Calculations on CsCdInF6 (Imma) with DFT-r2SCAN yield an average partial charge on cesium by Bader partitioning of 0.95 e, an average partial charge on cadmium by Bader partitioning of 1.51 e, an average partial charge on indium by Bader partitioning of 2.20 e and an average partial charge on fluorine by Bader partitioning of -0.78 e.

With r²SCAN+SOC, we obtain for La2AsN (#13) an Eg (r2SCAN+SOC) of 0.57 eV.

With DFT-r2SCAN, we obtain for AgZn(SeO4)2 (#12) a conduction-band density-of-states effective mass of 4.4 m₀, an effective density of states for electrons at T = 300 K of 2.3e+20 per cm³, an energy separation to the next conduction band of the same spin of 2.29 eV, a hole effective mass of 2.0 m₀, a m*_DOS,h of 2.0 m₀ and a valence-band effective DOS at 300 K of 6.9e+19 per cm³.

With r²SCAN+rVV10, we obtain for Rb4Al2S5 (#33) a ⟨V_Bader⟩(Rb) of 28.3 Å3, a ⟨V_Bader⟩(Al) of 5.2 Å3 and a ⟨V_Bader⟩(S) of 38.1 Å3.

With DFT-r2SCAN, we obtain for Hf6Rh5Zn (#71) a R(450 nm) of 35 %, a R(550 nm) of 43 %, a R(633 nm) of 55 % and a R(650 nm) of 57 %.

Calculations on Ca3Pt7Ga2 (R-3m) with DFT-r2SCAN yield a modulus of elasticity in shear of 62.0 GPa, a tensile modulus of 162 GPa, a Poisson's ratio of 0.31, a ρ of 12.3 g/cm³, a bulk modulus under hydrostatic loading of 143 GPa and a universal anisotropy index (5G_V/GR + KV/KR − 6) of 0.38.

Calculations on Y10RhCd3 (#194) with DFT-r2SCAN yield a dNN(Y–Rh) of 2.78 Å and a dNN(Y–Cd) of 3.11 Å.

With DFT-r2SCAN, we obtain for NaV2AsO8 (C2/m) a 2p orbital population per O atom (occupied states) of 4.8 and a centroid of the occupied O 2p PDOS (E_VBM = 0) of -2.40 eV.